Computed values

| Crystal | Space group | Functional | Result |
|---|---|---|---|
| MgZr2TaN4 | P2/m | r2SCAN meta-GGA | daylight through a 10 nm film 64 %; width of hyperbolic range 0.00 eV; mean interband ε2 from 800 to 2500 nm 15 |
| MnFe6Co | R-3m | r2SCAN meta-GGA | site moments (Mn) 3.44 μB; site moments (Co) 1.94 μB |
| NiPtS4 | P2/m | r²SCAN+rVV10 | nearest neighbours (Ni–S) 2.27 Å; nearest neighbours (Pt–S) 2.37 Å |
| MgFe2(PO4)2 | P1 | r²SCAN+U shifted to the HSE06 gap | onset of direct absorption at 1 per μm 3.43 eV; calculated onset above band gap 0.04 eV; onset of direct absorption at 10 per μm 6.39 eV; direct absorption at 589 nm 0.00 per μm; efficiency of an ideal solar cell 0.5 μm thick by direct absorption 0.3 % |
| NiFe2S4 | Fd-3m | r2SCAN meta-GGA | largest spin moment within a sphere 1.79 μB; best other order less best altermagnet -13 meV per magnetic atom |
| Sr2IrAgN | P4/mmm | r2SCAN meta-GGA | interband ε2 (0.5 eV) 7.4; interband ε2 (0.75 eV) 1.2; interband ε2 (1 eV) 3.3; interband ε2 (1.25 eV) 15; interband ε2 (1.5 eV) 20; interband ε2 (2 eV) 11 |
| WPt12Cu3 | P4/mmm | r2SCAN meta-GGA | reflectance (450 nm) 63 %; reflectance (550 nm) 66 %; reflectance (633 nm) 71 %; reflectance (650 nm) 72 % |
| RbTlZnF6 | P312 | HSE06 hybrid DFT | calculated band gap 5.16 eV |